## Al₂RhRu (P4/mmm, no. 123)
PBE results
bulk modulus: 199 GPa

## SiTi, (001) slab, thickness ~10 Å, Cu replacing the outermost Si atoms
PBEsol results
magnetic moment: 0.2 μB per atom

## HfO₈Ta₃ (Pmmm, no. 47)
r2SCAN results
remark: doubtful: it includes the strain energy of another functional's geometry
heat of formation: -3.0 eV/atom

## AlBiLaO₆Sc (R3, no. 146)
r2SCAN results
remark: doubtful: it includes the strain energy of another functional's geometry
mixing energy relative to ScBi₂AlO₆ and ScLa₂AlO₆ in the R3 structure: 9.948 meV atom⁻¹